[rev-vdW-DF2//r²SCAN+rVV10] H-covered GaP(001)-2×2, neutral Cd atom on Ga's site, one H on each dimer, 1.18 nm² cell (remark: r2SCAN+rVV10 missed its lab check): segregation energy from the tenth atomic layer to the second atomic layer (negative if favourable) = -0.49 eV, segregation energy from the tenth atomic layer to the fourth atomic layer (negative if favourable) = -0.40 eV, segregation energy from the tenth atomic layer to the sixth atomic layer (negative if favourable) = 0.00 eV, segregation energy from the tenth atomic layer to the eighth atomic layer (negative if favourable) = -0.08 eV
[HSE06-D3(BJ)//r²SCAN+rVV10] H-covered GaP(001)-2×2, neutral Mg atom on Ga's site, one H on each dimer, 1.18 nm² cell (remark: r2SCAN+rVV10 missed its lab check): segregation energy from the tenth atomic layer to the second atomic layer (negative if favourable) = -0.55 eV, segregation energy from the tenth atomic layer to the fourth atomic layer (negative if favourable) = -0.42 eV, segregation energy from the tenth atomic layer to the sixth atomic layer (negative if favourable) = 0.01 eV, segregation energy from the tenth atomic layer to the eighth atomic layer (negative if favourable) = -0.06 eV